Compound & Symmetry & System & Theory & Remark & Result \\
\hline
ordered Sn$_{0.5}$GeSi$_{1.5}$N$_4$ & R-3m & neutral tin on the silicon site, cell size N$_{atoms}$ = 28 & r2SCAN & - & average outward displacement of the defect's nearest neighbors 0.148 angstrom; greatest distance moved by any host atom 0.170 angstrom \\
Eu1 Ge1 Li2 S4 & I-42m & (100) surface, 9.7-Å-thick slab & HISS & doubtful: it includes the strain energy of another functional's geometry & surface energy 0.46 J/m2 \\
Cd5 S3 Se3 Zn1 & P3m1 & neutral sulfur on the selenium site (site 3 of 3), 36-atom supercell, referenced to the pure elements & r2SCAN & - & formation energy -0.16 eV \\
ordered Zr$_{0.5}$Ti$_{1.5}$N & Amm2 & (010) surface, 3.5-Å-thick slab & HSE06 & - & work function Φ 3.76 eV \\
Cd3Zn4O7 & R3m & neutral Zn vacancy (site 3 of 4), 42-atom cell & HSE06 & doubtful: the moment doesn't fit the electron count, so bands are partly filled on this k-mesh & calculated maximum bandgap in the neighbourhood of the Fermi energy 0.710 eV; calculated occupied-unoccupied gap 0.000 eV; total spin moment per cell 1 Bohr magnetons; maximum local spin moment 0.403 Bohr magnetons \\
K1 Li1 O2 Zn1 & C2/m & (110) surface, 9.4-Å-thick slab & HSE06 & - & nearest-neighbor distance averaged over all atoms 1.986 angstrom; film thickness t from the outermost nuclear positions 9.111 angstrom; shortest interatomic distance d$_{min}$ 1.736 angstrom \\
Co1 Cu1 In3 & P3m1 & (11-20) surface, 8.8-Å-thick slab & vdW-DF3-opt1 & doubtful: it includes the strain energy of another functional's geometry & surface energy 1.05 J/m2 \\
AcScTeO6 & P312 & (11-20) surface, 10.7 Å film & r2SCAN & - & calculated energy gap 2.96 eV \\
Ru5 Sc4 V1 & P4/mmm & neutral scandium on the ruthenium site (site 2 of 3), 40-atom supercell, referenced to the pure elements & r2SCAN & - & formation energy 1.43 eV \\
TaCuZn2 & P4/mmm & (110) surface, 7.9 Å film & MS1 & - & work function Φ 4.32 eV \\
Cd3 Pb4 S2 Se4 Te1 & Cm & - & SevenNet-l3i5 (machine-learned potential) & - & highest Γ-point phonon frequency of the simulation cell 202.1 1/cm \\
TiMnFe2Ir2Al2 & P-4m2 & - & r2SCAN & doubtful & unit-cell parameter a 4.272 angstrom; lattice parameter c 5.948 angstrom \\
HgC4N2H4Br2 & C2/m & (100) surface, 6.0 Å film & r2SCAN & - & CBM depth below vacuum 3.91 eV \\
Ag1 Cu2 Ru1 & - & (11-20)-cut slab, thickness t ≈ 8 Å & HSE06 & doubtful & maximum local spin moment 1.438 Bohr magnetons \\
ordered In$_{0.5}$Al$_{0.5}$P$_{0.375}$As$_{0.625}$ & Cm & - & HSE06 & - & calculated maximum bandgap in the neighbourhood of the Fermi energy 1.687 eV; calculated occupied-unoccupied gap 1.687 eV \\
Al1 Ca2 Sr1 & - & (110)-cut slab, thickness: approx. 8 Å, indexing: ordered cell, substitution: La for outermost Ca & HSE06 & - & work function Φ 2.98 eV \\